First-principles data

We ran r2SCAN meta-GGA on ordered LaP0.2As0.8 in Immm and found that its formation energy from the elements is -1.8 eV/atom. When V2Ni8AlGa in P-1 is calculated with BEEF-vdW, the formation energy from the elements is -0.3 eV/atom. When PtTe in P42/mmc is calculated with SevenNet-0 (machine-learned potential), the formation energy from the elements is -0.2 eV/atom. We ran WC on Mn3Fe4 in Fmm2 (remark: doubtful: it includes the strain energy of another functional's geometry) and found that its formation energy from the elements is 0.1 eV/atom. We ran DFT (PBEsol) on Mg2HgZnS4 in P3m1 and found that its formation energy from the elements is -0.9 eV/atom. We ran r2SCAN meta-GGA on CoNiB2 in Pmc2_1 and found that its formation energy from the elements is -0.3 eV/atom. We ran optB88-vdW on Sn2Se3 in P-3m1 and found that its formation energy from the elements is -0.4 eV/atom. We ran OFR2 on La3Pd2CuAl3 in P-62m (remark: doubtful: it includes the strain energy of another functional's geometry) and found that its formation energy from the elements is -0.7 eV/atom. When Y5ScAsS5 in P1 is calculated with PET-MAD-S 1.6 (machine-learned potential), the formation energy from the elements is -2.2 eV/atom. We ran r2SCAN meta-GGA on Pd6CoAl2 in Fmmm (remark: doubtful: the run may have ended in a false, metastable or unconverged electronic or spin state) and found that its formation energy from the elements is -0.5 eV/atom. We ran r2SCAN meta-GGA on a 2D sheet of HfSbSe4 in C2/m (1 layer) (remark: doubtful: it includes the strain energy of another functional's geometry) and found that its formation energy from the elements is -0.8 eV/atom. When Zn3GaAlN4 in Cc is calculated with r2SCAN meta-GGA, the formation energy from the elements is -0.4 eV/atom. When IrAl3 in Pnma is calculated with HSE06 hybrid DFT (remark: doubtful: it includes the strain energy of another functional's geometry), the formation energy from the elements is -0.8 eV/atom. We ran SevenNet-0 (machine-learned potential) on Ba5SrO6 in C2/m and found that its formation energy from the elements is -2.6 eV/atom. When Ga5PAs2Sb2 in I-4m2 is calculated with r²SCAN+SOC (remark: doubtful: it includes the strain energy of another functional's geometry), the formation energy from the elements is -0.3 eV/atom. When CuSiAsS in R3m is calculated with r2SCAN meta-GGA, the formation energy from the elements is -0.4 eV/atom. When langasite-type Sr3Al3Si2NbO14 is calculated with MS-B86bl, the formation energy from the elements is -2.9 eV/atom. When Pd4S in P-421c is calculated with DFT (PBEsol), the formation energy from the elements is -0.2 eV/atom. When Pd4S (P-421c) is measured, the formation enthalpy is -16.5 kcal/mol (298 K). When TiHf2S6 in P-31m is calculated with DFT-LDA (remark: doubtful: it includes the strain energy of another functional's geometry), the formation energy from the elements is -1.6 eV/atom. When BaSr8MgLa2 in Imm2 is calculated with HSE06 hybrid DFT (remark: doubtful: it includes the strain energy of another functional's geometry), the formation energy from the elements is 0.1 eV/atom. We ran MACE-MPA-0 (machine-learned potential) on ScMn2C2 in Fddd and found that its formation energy from the elements is -0.4 eV/atom. When Sr4BiSbO in Cmcm is calculated with r2SCAN meta-GGA, the formation energy from the elements is -1.8 eV/atom. We ran HSE06 hybrid DFT on Ru4PdSi5 in P4/mmm (remark: doubtful: it includes the strain energy of another functional's geometry) and found that its formation energy from the elements is -0.7 eV/atom. When MnGaB in Cmmm is calculated with HSE06 hybrid DFT (remark: doubtful: it includes the strain energy of another functional's geometry), the formation energy from the elements is 0.2 eV/atom. When Sc4Nb4Bi3As in Amm2 is calculated with r2SCAN meta-GGA, the formation energy from the elements is -0.5 eV/atom. When CaPdAuAg in I-4m2 is calculated with DFT (PBEsol), the formation energy from the elements is -0.5 eV/atom. We ran r2SCAN meta-GGA on BaSrCu3O5 in Amm2 and found that its formation energy from the elements is -1.7 eV/atom. We ran DFT (PBEsol) on Ni2AuIn4 in R-3m and found that its formation energy from the elements is -0.1 eV/atom. We ran MS0 on Sn2PbTeO4Br2 in Amm2 (remark: doubtful: it includes the strain energy of another functional's geometry) and found that its formation energy from the elements is -1.1 eV/atom. We ran optB86b-vdW on La3Ru2Cu4 in C2/m (remark: doubtful: it includes the strain energy of another functional's geometry) and found that its formation energy from the elements is -0.1 eV/atom. When pseudobrookite-type Sc2TiO5 is calculated with TM (remark: doubtful: it includes the strain energy of another functional's geometry), the formation energy from the elements is -3.4 eV/atom. When BaSr3Bi2S in I4mm is calculated with AM05, the formation energy from the elements is -1.3 eV/atom.